MACE-MPA-0 (machine-learned potential) gives HgAl2O4 (space group P-42m) a Voigt–Reuss–Hill shear modulus of 40.86 GPa, a Hill Young's modulus EH of 107.8 GPa, a C11 of 128.1 GPa, a C12 of 93.72 GPa, a C13 of 72.04 GPa and a C33 of 160.0 GPa.